DFT results

| Crystal | System | Theory | Remark | Result |
|---|---|---|---|---|
| interfacial diffusion of Zn at the Cu(111)/α-quartz SiO2(0001) coincidence interface with O termination | 4:1 supercell match, relative rotation 0°, with the strain (2.8% and 2.8%) applied to SiO2 | r2SCAN | this method missed its lab check; an idealized interface | energy of the substitutional Zn above the most stable state of Zn there 0.00 eV; energy of the pair of substitutional Zn and a vacancy on Cu sites above the most stable state of Zn there 0.05 eV; energy of the Zn interstitial or interstitialcy above the most stable state of Zn there 0.33 eV |
| Zn diffusion along the (11-21)[1-100] symmetric tilt grain boundary in hcp Ru | - | PBEsol | the same calculation in r2SCAN missed its lab check | energy of the substitutional Zn above the most stable state of Zn there 0.00 eV; energy of the pair of substitutional Zn and a vacancy on Ru sites above the most stable state of Zn there 1.95 eV |